Calculated properties

Within HSE06 ΔSCF, an added P atom (bonded to 1 O at 1.65 Å and 2 Si at 2.33 Å; 0.3 Å into the Si from the Si/SiO2 interface at the channel's lower face) at a Si dangling bond (backed by two Si and one O) with P in place of the Si (charge 0; 0.3 Å into the Si from the Si/SiO2 interface at the channel's lower face) in a stack of La-doped HfO2/SiO2 gate stack on Si(001) (remark: atoms' shifts narrowly missed their lab check; one small model of the interface) is found to have a Si-VBM-referenced P 2p3/2 binding energy Eb with single-line calibration to experiment of 129.63 eV.